Formula, Case, Method, Remark, Hf 4f7/2 core-level shift with respect to the substrate line [eV]
pristine (1̄11) facet of m-HfO₂, "surface Hf atom (bonded to 6 O, and to O of the adsorbate; 1.2 Å below the adsorbate-free surface's top heavy atom) beside reacted tBuOH (split into C4H9O (on Hf) and H (on O)), coverage 0.76 per nm²", HSE06 ΔSCF on r2SCAN+rVV10 geometries, "its lab check passed, but had no case like this; other products may be lower; less sure for a transition metal in a compound", -0.38